Compound; Space group; Case; Theory; Remark; Result
PtRh2Zn3Zr3; P-62m, hexagonal; -; r²SCAN; -; "principal component of the electric field gradient at the platinum site 13.7 ×10²¹ V/m²; Pt-site field-gradient asymmetry parameter 0.00"
Ga3OsTb; Pm-3m, cubic; -; r²SCAN; -; lowest plasmon excitation energy 16.17 eV
IrLa2Ni; Amm2, orthorhombic; -; r²SCAN; -; "modulus of the iridium nuclear quadrupole coupling e²Qq/h 311 MHz; highest Ir NQR frequency 157 MHz"
ScAl3N4; Cm; interstitial N, in the growth that favours it most; r2SCAN with HSE06 band edges; -; "defect formation energy ΔHD,q (q = +3, EF = EV) 0.59 eV; defect formation energy ΔHD,q (q = +2, EF = EV) 1.00 eV"
AgCa4Zn2; I4/mmm, tetragonal; -; r²SCAN; -; "principal component of the electric field gradient at the calcium site 2.40 ×10²¹ V/m²; Ca-site field-gradient asymmetry parameter 0.08; principal component of the electric field gradient at the silver site 7.07 ×10²¹ V/m²"
CrLuO2; P2/c, monoclinic; -; r2SCAN+SOC; -; "magnetocrystalline anisotropy K 0.13 MJ/m³; E_MCA 0.049 meV per magnetic atom"
AuNiY; C2/m, monoclinic; -; r²SCAN; -; "principal component of the electric field gradient at the gold site -9.60 ×10²¹ V/m²; Au-site field-gradient asymmetry parameter 0.42; modulus of the gold nuclear quadrupole coupling e²Qq/h 127 MHz; highest Au NQR frequency 65.3 MHz"
Ni4Au2Si7; C2/m; -; r²SCAN; -; "principal component of the electric field gradient at the gold site 20.9 ×10²¹ V/m²; Au-site field-gradient asymmetry parameter 0.81; modulus of the gold nuclear quadrupole coupling e²Qq/h 277 MHz; highest Au NQR frequency 153 MHz"
Al3LaZn; I-4m2, tetragonal; -; r²SCAN; -; "elastic stiffness constant C12 33.0 GPa; elastic stiffness constant C44 30.9 GPa"
AlCa2Pd; R3m, rhombohedral; -; r2SCAN+rVV10; -; "ħω_p 4.42 eV; Fermi-surface rms average of vF 6.10 ×10⁵ m/s; bulk resistivity × electron mean free path 16.7 ×10⁻¹⁶ Ω m²; smallest intraband plasma frequency 4.12 eV; ħω_p (max) 4.57 eV; resistivity–mean free path product along the best axis 16.2 ×10⁻¹⁶ Ω m²"
Ba3Bi2MgO9; P-3m1, trigonal; -; HSE06+SOC; -; "σa/τ (undoped, 600 K) 0.010 ×10¹⁸ per Ω m s; σa/τ (undoped, 900 K) 0.20 ×10¹⁸ per Ω m s; relaxation-time-normalized electrical conductivity of the undoped crystal parallel to the c axis at 600 K 0.0094 ×10¹⁸ per Ω m s; relaxation-time-normalized electrical conductivity of the undoped crystal parallel to the c axis at 900 K 0.18 ×10¹⁸ per Ω m s"
Ag2GaInO4; P-3m1, trigonal; Mg at the Ga position, in equilibrium with the competing phases the host would decompose into; r2SCAN with HSE06 band edges; -; formation energy with the Fermi level at midgap 0.30 eV
Ga2GeO5; Cmcm; Fe on Ga's site; r2SCAN with HSE06 band edges; further charges may be stable; charge-state transition level (0/-1) under the CBM 0.47 eV
CoGa2Mn; I4/mmm, tetragonal; -; r²SCAN; -; principal component of the electric field gradient at the cobalt site 7.69 ×10²¹ V/m²
ZrNiRhIr; Pmmm; 193Ir Mössbauer spectrum; r²SCAN; -; "quadrupole splitting ΔEQ of Ir -1.91 mm/s; principal component of the electric field gradient at the iridium site -11.4 ×10²¹ V/m²; Ir-site field-gradient asymmetry parameter 0.75"
Ce2(CN2)N2; P-3m1; at 300 K; r²SCAN; -; median heat-carrier lifetime in the most thermally conductive direction 10 ps